First-principles data

compound, space group, method, remark, result
KYPo2, P63/mmc, r2SCAN, -, directionally averaged hole effective mass (harmonic mean) 0.337 mₑ
K2ScSbTe4, P2/m, optB86b-vdW, -, directionally averaged hole effective mass (harmonic mean) 0.552 mₑ
ordered Si0.25Ge0.75S2, P1, r²SCAN+D3(BJ), -, directionally averaged hole effective mass (harmonic mean) 1.456 mₑ; max. Γ phonon freq. (computed cell) 557.4 cm^-1; mixing enthalpy with respect to P21/c SiS2 and P21/c GeS2 0.796 meV per atom
ScAl3Ga2N6, P3m1, PBEsol, -, directionally averaged hole effective mass (harmonic mean) 0.726 mₑ; G_H 86.89 GPa; polycrystalline Young's modulus (Hill) 225.2 GPa; elastic stiffness c11 327.0 GPa; elastic stiffness c12 122.8 GPa
ordered CdSiP1.5Sb0.5, C2, LDA, -, directionally averaged hole effective mass (harmonic mean) 0.188 mₑ
Ba2Ca2O2SeTe, P3m1, r²SCAN+D3(BJ), -, directionally averaged hole effective mass (harmonic mean) 0.898 mₑ
ZrPt3S8, P-3m1, r²SCAN+D3(BJ), doubtful, directionally averaged hole effective mass (harmonic mean) 2.011 mₑ
ordered Ga0.4Al0.6N, R3m, rev-vdW-DF2, -, directionally averaged hole effective mass (harmonic mean) 0.636 mₑ
KTlSe3, Cmc21, TPSS, -, directionally averaged hole effective mass (harmonic mean) 0.932 mₑ
ordered CsLiCdTe0.5Se1.5, C2, PBEsol, -, directionally averaged hole effective mass (harmonic mean) 0.497 mₑ; G_H 13.53 GPa; polycrystalline Young's modulus (Hill) 33.94 GPa; max. Γ phonon freq. (computed cell) 326.5 cm^-1; mixing enthalpy with respect to I-4m2 CsLiCdTe2 and I-4m2 CsLiCdSe2 7.262 meV per atom; Hill-averaged Poisson ratio 0.254
K3NbSe4, I-43m, LDA, -, directionally averaged hole effective mass (harmonic mean) 0.882 mₑ
InGeTe3, P-31m, mTASK, -, directionally averaged hole effective mass (harmonic mean) 0.704 mₑ
Cs4CuAg3Po4, I-42m, PBEsol, doubtful: the gap is so narrow that the bands may be inverted, directionally averaged hole effective mass (harmonic mean) 0.397 mₑ
Mg2Cd2SeS3, P1, SCAN+rVV10, doubtful, directionally averaged hole effective mass (harmonic mean) 0.652 mₑ
Sr4SbBiO, I4mm, r²SCAN+D3(BJ), -, directionally averaged hole effective mass (harmonic mean) 0.292 mₑ
BaPb3Ga4O10, P1, r2SCAN, doubtful, directionally averaged hole effective mass (harmonic mean) 2.576 mₑ
Y2PdZnO6, R-3, PBEsol+SOC, -, directionally averaged hole effective mass (harmonic mean) 1.649 mₑ
LaSeF, R-3m, TASK, -, directionally averaged hole effective mass (harmonic mean) 0.884 mₑ
LiAgGa2S4, I-42m, r²SCAN+D3(BJ), doubtful, directionally averaged hole effective mass (harmonic mean) 0.967 mₑ
Sn2GeSi5, P-42m, TM, -, directionally averaged hole effective mass (harmonic mean) 0.169 mₑ
Ca2MgSe3, Cc, rMS-RPBEl, doubtful, directionally averaged hole effective mass (harmonic mean) 5.793 mₑ
LaNaOSe, P4/nmm, vdW-DF-C09, -, directionally averaged hole effective mass (harmonic mean) 0.624 mₑ
CaPbSO6, P312, LDA, -, directionally averaged hole effective mass (harmonic mean) 4.078 mₑ; G_H 51.03 GPa; polycrystalline Young's modulus (Hill) 133.7 GPa; elastic stiffness c11 256.4 GPa; elastic stiffness c12 149.5 GPa
KCP, Cc, PBEsol, -, directionally averaged hole effective mass (harmonic mean) 1.680 mₑ